Computed values

- a-SiO2 with 1.4 free OH/nm², reaction Si* + NbF5(g) → [1 Nb in Si's place, with 1 F adsorbed]* + SiF4(g) at a top Si atom (originally bonded to 4 O), simulation cell with a 1.45 nm² cross-section parallel to the surface: HSE06-D3(BJ)//r²SCAN+rVV10 (remark: not checked against measurements; a state may be metastable; another Si also takes a fifth neighbour, which the equation doesn't show; one patch of a glass that a learned potential made; the site is in a strained three-membered ring; the surface is metastable, as it has a lower form) conversion energy ΔE_conv -1.27 eV
- breakdown of SiH3SiH2SiH2 already adsorbed on Co/Si-terminated CoSi2(110) into SiH3SiH2* and SiH2*: rev-vdW-DF2 (remark: the barrier may be far too high, as the path may not begin at the reactant's lowest pose) transition-state Si–Si bond length for the bond being broken 3.37 angstrom, abs(ν_imag) at the TS, rigid slab 57 1/cm, net Bader charge of the adsorbate at the transition state 0.27 e, zero-point energy contribution to the forward activation barrier 0.09 eV
- HfO2(-111) (monoclinic, fluorinated, 18.3 F/nm²), one impact of a neutral 25 eV Kr atom, polar angle 0°, aim 0.1 Å from highest Hf, trajectory clearing F at 1.8 Å above the top by 0.54 Å and Hf at the top by 0.10 Å, T_slab = 0 K: r²SCAN molecular dynamics (remark: one trajectory, not a mean) kinetic energy of the remaining atoms at the end of the simulation (297 fs) 7.96 eV, rise in the system's potential energy when the run ends at 297 fs 8.87 eV, energy extracted by the damping forces emulating the rest of the solid over the whole 297 fs run 6.30 eV
- Cu [Fm-3m, #225], cleavage along a (100) plane doped with Ti at Cu sites, 3.92 Ti atoms/nm² (1 per 4 primitive surface cells), charge-neutral supercell, cleaved between atomic layers 1.79 Å apart: RPBE on rescaled r²SCAN geometries (remark: the same calculation in r2SCAN missed its lab check) change in relaxed cleavage energy per titanium atom (energy of segregation from the crystal to the cleaved surface, negative means embrittlement) 0.37 eV, relative change in relaxed cleavage energy compared with the pristine crystal 8.7 %